Simulation summary

## the fcc Ir(111) / 3.5 H atoms per nm² / fcc Ir(111) junction, listed from the bottom up, close-packed rows parallel, the two leads aligned
RPBE results
remark: the same calculation in r2SCAN missed its lab check; an idealized interface
interface-stack work of separation, weakest plane: 3.69 J/m2